[harmonic transition-state theory on RPBE//rev-vdW-DF2] elementary step CH3CH* → CH3C* + H* at the Co/Si-terminated (110) surface of CoSi2 (remark: a much lower path may exist): log10 of the forward rate constant in s⁻¹ (200 °C) = 0.8, log10 of the forward rate constant in s⁻¹ (300 °C) = 3.0, log10 of the forward rate constant in s⁻¹ (400 °C) = 4.6, log10 of the backward rate constant in s⁻¹ (300 °C, per site at unit coverages) = 5.1
[RPBE on r2SCAN geometries] WN (tungsten mononitride) [Pm-3m, No. 221], W-site Cu (remark: not checked against measurements): solution energy (against bulk Cu and bulk W) = 2.94 eV
[DD-r2SCAN] monoclinic HfO2 [P21/c], interstitial N, net spin 1 μB at charge -2 and 0 μB at charge -3 (remark: one charge is never the lowest (negative U); the same atoms are lower as another defect; the carrier changes its orbital on the way; the host also self-traps holes; such barriers missed their lab check, and real ones can be far lower): Marcus capture barrier (hole capture at charge -3) = 0.39 eV
[r2SCAN+rVV10] hydrogenated amorphous silicon nitride (SiN:H) with 20% H (modelled as Si44N62H26), reaction Si-N + NH3 → Si-NH2 + H-N of one molecule with one Si-N bond, at one 1.75 Å bond picked as typical, with the attacked Si bonded to 4 N, and the leaving N to 3 Si at angles of 116° and 125° to the bond, in the product (remark: the glass is a bond-switching model; the attacked bond doesn't fully break): Bader charge of the attacked Si = 3.10 e, Bader charge of the leaving N = -2.01 e, Bader charge of the molecule's N = -1.50 e, Bader charge of the transferred H = 0.45 e
[HSE06 (relaxed in HSE06)] chlorine-on-oxygen substitutional defect in InGaZnO4 (amorphous, 3 K/ps cooling), original O coordination: 2 Zn at 2.02 and 2.10 Å, 2 In at 2.07 and 2.12 Å, electron chemical potential at the CBM, referred to half a molecule each of Cl2 and O2 (remark: a learned potential made the glass; not checked against measurements; one site in one model; the ion has left its site, so it's more like an interstitial near a neutral vacancy; includes a lasting rearrangement of the glass): formation energy (charge -1) = 3.14 eV
[harmonic transition-state theory on RPBE//rev-vdW-DF2] reaction CH3CO* → CH3C* + O* on Rh(111) precovered with 6.0 CH3C per nm², 1.01 nm² of surface per periodic cell: log10 of the forward rate constant in s⁻¹ (200 °C) = -7.4, log10 of the forward rate constant in s⁻¹ (300 °C) = -3.9, log10 of the forward rate constant in s⁻¹ (400 °C) = -1.4, log10 of the backward rate constant in s⁻¹ (300 °C, per site at unit coverages) = -2.1
[ωB97M-V/SMD//B3LYP-D4 with no outer waters] [VOF(H2O)4]+ (solvent: water), spin doublet, distorted octahedral coordination: intrinsic atomic orbital charge on V = 1.47 e, intrinsic atomic orbital charge on the F ligand = -0.62 e, mean intrinsic atomic orbital charge per water ligand = 0.17 e, intrinsic atomic orbital charge on the oxo ligand = -0.52 e, intrinsic atomic orbital charge on the most positive H = 0.448 e, spin population on V = 1.11
[ωB97M-V//ωB97X-D3(BJ)] unimolecular decomposition of the free SiOCl2 cation to Cl + SiOCl⁺ (remark: not checked against measurements): dissociation energy at 0 K = 3.01 eV